| compound | case | method | remark | ΔH relative to AbA BcB [meV per unit cell] |
|---|---|---|---|---|
| two WSSe layers in AbA AbA stacking, the top one S-W-Se and the bottom one Se-W-S from below | at 2 GPa vertical pressure, sites listed from the bottom up, capitals for anions | HSE06-D3(BJ) on r²SCAN+rVV10 geometries | not checked against measurements; sensitive to the layer spacing, which this method didn't relax | 200.79 |